Computed values

r²SCAN+rVV10 run on bare monoclinic-phase HfO2 (001) substrate, C atom (in C6H15O3Si; bonded to 3 H and C; one of 3 alike) of reacted Si(OEt)4 (split into C6H15O3Si (on Hf and O) and C2H5O (on Hf)), coverage = 0.95/nm2 (remark: the surface is metastable, as it has a lower form; other products may be lower) finished: C–H bond length = 1.09 Å, bond length d(C-C) = 1.51 Å, Δz above the uppermost heavy atom of the adsorbate-free surface = 2.9 Å
r²SCAN+rVV10 run on α-cristobalite SiO2(101) with 4.9 single silanols per nm², C atom (in C7H14HfN3; bonded to 3 H and N; one of 2 alike) of the adsorbed product of the step O-Hf(C5H5)(NMe2)2* + N2H4 → O-Hf(C5H5)(NMe2)(NHNH2)* + HNMe2 (earlier: HfCp(NMe2)3 binds at O-H and loses NMe2 as HNMe2), coverage 0.61 per nm² (remark: the product may have lower forms) finished: distance from C to its nearest bonded H neighbour = 1.09 Å, length of the longest carbon–hydrogen bond = 1.10 Å, C–N bond length = 1.46 Å, Δz above the uppermost heavy atom of the adsorbate-free surface = 2.2 Å